DFT results

When a neutral C interstitial in TiMnAl2 (P4/mmm) (32-atom cell, from the pure elements) is calculated with r2SCAN, the E_f is -0.8 eV.
We ran HSE06 on the neutral silver vacancy (site 3 of 5) in Ag12 Ga1 Zn3 (P4/mmm, tetragonal) (32-atom cell, from the pure elements) (remark: doubtful: it includes the strain energy of another functional's geometry) and found that its E_f is 0.6 eV.
When neutral hydrogen at an interstitial site in Cs2 La1 Lu1 S4 (P-3m1, trigonal) (32-atom cell, from the pure elements) is calculated with PBEsol (remark: doubtful: the cell isn't fully relaxed), the E_f is 1.5 eV.
We ran LDA on a neutral native magnesium interstitial in Cd3 Hg1 Mg2 Te6 (P-4m2, tetragonal) (24-atom cell, from the pure elements) (remark: doubtful: it includes the strain energy of another functional's geometry) and found that its E_f is -0.6 eV.